crystal  space group  measured  method  result
Br4NaPu  #12  -  HSE06  calculated least direct gap 3.43 eV
AuIn2LiTe4  #121  -  r²SCAN+rVV10  calculated least direct gap 0.61 eV; calculated band gap with spin-orbit coupling 0.42 eV
AsBeH  #26  -  r2SCAN  calculated least direct gap 1.31 eV
O4SrW  #36  -  HSE06  calculated least direct gap 4.05 eV; calculated band gap with spin-orbit coupling 3.69 eV; calculated least direct gap with spin-orbit coupling 3.98 eV
Ca6OSi2  #225  -  r2SCAN  calculated least direct gap 0.52 eV
NaCeP2Se6  P21/c  -  HSE06  calculated least direct gap 2.91 eV
MoN4Sr3  #31  -  HSE06  calculated least direct gap 3.31 eV; calculated band gap with spin-orbit coupling 3.19 eV
CaLiNpO5  #15  -  HSE06  calculated least direct gap 2.96 eV; calculated band gap with spin-orbit coupling 2.64 eV; calculated least direct gap with spin-orbit coupling 2.64 eV
FrAgF5  Immm  -  HSE06  calculated least direct gap 1.43 eV; calculated band gap with spin-orbit coupling 1.34 eV
C16H28Cu4I4N4O2S2  #2  -  r²SCAN+rVV10  calculated least direct gap 3.10 eV; calculated band gap with spin-orbit coupling 3.04 eV
Ag5F8K  #1  -  HSE06  calculated least direct gap 1.17 eV
BaInO6SbSr  #216  -  HSE06  calculated least direct gap 2.89 eV; calculated band gap with spin-orbit coupling 2.89 eV; calculated least direct gap with spin-orbit coupling 2.89 eV
SrCa2TeO6  R-3  -  HSE06  calculated least direct gap 5.64 eV; calculated band gap with spin-orbit coupling 5.22 eV; calculated least direct gap with spin-orbit coupling 5.64 eV
Cl6Cs3In2K  #12  -  HSE06  calculated least direct gap 3.87 eV; calculated band gap with spin-orbit coupling 3.83 eV
Cs2FI5Pa  #107  -  HSE06  calculated least direct gap 3.22 eV
Ag3Ga3SiSe8  P-4  -  r²SCAN+rVV10  calculated least direct gap 1.50 eV
KRaS4Ta  #11  -  HSE06  calculated least direct gap 3.56 eV; calculated band gap with spin-orbit coupling 3.54 eV; calculated least direct gap with spin-orbit coupling 3.56 eV
Ba2ThP2N6  R-3m  -  HSE06  calculated least direct gap 2.77 eV; calculated band gap with spin-orbit coupling 2.77 eV; calculated least direct gap with spin-orbit coupling 2.77 eV
Gd4N2S2Se  #12  -  HSE06  calculated least direct gap 2.22 eV
IrK3O5  #152  -  HSE06  calculated least direct gap 2.24 eV
Cd6O8Sn  #225  -  HSE06  calculated least direct gap 1.44 eV; calculated band gap with spin-orbit coupling 1.43 eV; calculated least direct gap with spin-orbit coupling 1.43 eV
NaMgSbS3  P21/m  -  HSE06  calculated least direct gap 2.08 eV; calculated band gap with spin-orbit coupling 1.84 eV; calculated least direct gap with spin-orbit coupling 1.97 eV
Rb4PoS  R-3m  -  r²SCAN+rVV10  calculated least direct gap 1.82 eV; calculated band gap with spin-orbit coupling 1.28 eV
Na3ZrV2Se6  C2/m  -  HSE06  calculated least direct gap 1.31 eV
EuK2O3  #15  -  r2SCAN  calculated least direct gap 0.15 eV
Cs6PdBi2  R-3m  -  HSE06  calculated least direct gap 0.48 eV; calculated band gap with spin-orbit coupling 0.00 eV
CdH2O8Se2  #14  -  HSE06  calculated least direct gap 4.92 eV; calculated band gap with spin-orbit coupling 4.90 eV
GeO4V  #109  -  HSE06  calculated least direct gap 2.88 eV
NiAs-type MgTe  #194  MgTe (phase not stated): band gap 3.49 eV; MgTe (zincblende, F-43m): band gap 3.4 eV (direct, low temperature)  GW (G₀W₀@r²SCAN)  calculated least direct gap 3.40 eV; quasiparticle weight at valence top 0.79; quasiparticle weight at conduction bottom 0.80; calculated band gap with spin-orbit coupling 1.84 eV; calculated least direct gap with spin-orbit coupling 3.16 eV
Ta2VO6  P42/mnm  -  HSE06  calculated least direct gap 1.59 eV; calculated band gap with spin-orbit coupling 1.57 eV
C6H18Cl2CoN18O4  #1  -  r²SCAN+rVV10  calculated least direct gap 1.46 eV
EuO7ScSi2  #5  -  HSE06  calculated least direct gap 3.45 eV